Computed values

Task: estimate the LDA result for CoZnSn [Ama2].
Answer: D(E) averaged from about 0.2 eV below to about 0.2 eV above E_F 0.583 states/eV per atom